PdCo5 (P-6m2), (11-20) in-plane biaxial strain of +2.4% | PET-OMat-S (machine-learned potential) | energy relative to the unstrained structure: 13.63 meV atom⁻¹ | half-trace of the in-plane stress tensor (compression negative): 7.621 GPa
La2AgPbSb4 (P-4m2) | PBE | electronic DOS in a window of about ±0.2 eV centered on the Fermi energy: 0.358 states/eV per atom